We ran r2SCAN+rVV10 on isolated N2 molecule on an unsupported 1H-MoS2 monolayer containing a vacancy of one Mo together with all six of its S neighbours (physisorbed configuration) (remark: the molecule can also react with the sheet) and found that its N-N bond distance in the molecule is 1.099 angstrom, its maximum atomic displacement Δr_max within the membrane is 0.00 angstrom and its total magnetization is 6 μ_B.